Simulation summary

According to G0W0@ωB97X-D3(BJ)//ωB97X-D3(BJ), gaseous MeSO3H (name: methanesulfonic acid) (remark: not checked against measurements) has a binding energy of occupied level 11, counted from the highest, with levels of like energy grouped of 21.7 eV, a binding energy of occupied level 12, counted from the highest, with levels of like energy grouped of 25.4 eV, a binding energy of occupied level 13, counted from the highest, with levels of like energy grouped of 31.8 eV, a binding energy of occupied level 14, counted from the highest, with levels of like energy grouped of 32.8 eV and a binding energy of occupied level 15, counted from the highest, with levels of like energy grouped of 35.6 eV.